Calculated properties

* N3 O3 Sc5 (Cmcm, #63): HSE06 theoretical energy gap 1.88 eV
* MnSbO4 (Cmmm): r2SCAN+U maximum magnetic moment on an individual atom 3.37 μB, magnetisation μ0M 0.00 T, FM stabilisation energy against the most favourable competing order -42 meV per magnetic atom
* (103)-oriented Ca1 Co2 La2 O8 Th1 surface (P4/mmm, #123): r2SCAN E_surf 0.95 J m-2
* beryllium selenide (BeSe) (Pmna, #53): r2SCANh net magnetization 0.00 μB per atom
* (001)-oriented Cu1 Ni1 Zn2 surface (Pmmn, #59): the study of adsorption in HSE06+D4 (starting from r2SCAN's structures) energy of adsorption of hydrogen from D4-corrected HSE06 -0.42 eV, CH3 adsorption energy (HSE06+D4) 0.81 eV, E_ads(H) − E_ads(CH3) (HSE06+D4) -1.23 eV
* S1 Tb2 Te2 (R-3m, #166): HSE06+D3 (remark: 4f moments left out) net magnetization 0.00 μB per atom
* Al1 Cd1 (P6_3/mmc, #194): r2SCAN incompressibility 60 GPa
* Hf1 O5 Y2 (P-1, #2): r2SCAN, of the electrons alone, at long wavelengths optical birefringence 0.031, refraction index 2.005
* B4 Bi1 O12 Sc2 Y1 (P1, #1): r2SCAN electron self-trapping energy 1.30 eV, separation between the self-trapped electron level and the bottom of the conduction band 3.04 eV, self-trapping energy EST of an electron polaron on a metal or metalloid atom 1.30 eV
* Mg1 Mn1 Mo2 O8 (C2/m, #12): r2SCAN+U volume per atom 13.6 Å^3/atom
* O6 Pb1 Ti2 (P-31m, #162): r2SCAN+rVV10 volume per atom 11.3 Å^3/atom
* Cu3 Sb4 Y3 (I-43d, #220): HSE06 theoretical smallest direct gap 0.70 eV
* Li1 Mn1 Pd14 S16 (C2, #5): r2SCAN volume per atom 17.6 Å^3/atom
* Fe2 In2 O7 (Fd-3m, #227): r2SCAN density 6.70 g/cc, E_compound − E_competing phases 16 meV atom⁻¹, cohesive energy (E_coh) 4.69 eV/atom
* SrRu2Si2 (I4/mmm): r2SCAN RMS Fermi velocity vF,rms 4.16 10⁵ m/s, plasma frequency along the a axis 3.11 eV, Drude plasma frequency for E ∥ b 3.11 eV, plasma frequency along the c axis 2.64 eV
* Mg2 Ni9 Sr1 (P4/mbm, #127), elements: metals: r2SCAN formation energy E_f of the most favorable swap defect between two different elements 0.95 eV